First-principles data

Zr<sub>3</sub>Ag<sub>4</sub> (I4/mmm) / r2SCAN meta-GGA / average Zr Bader charge 1.09 e / average Ag Bader charge -0.76 e
Ni5Ge3 (C2/c) / r2SCAN meta-GGA / bulk elastic modulus 177 GPa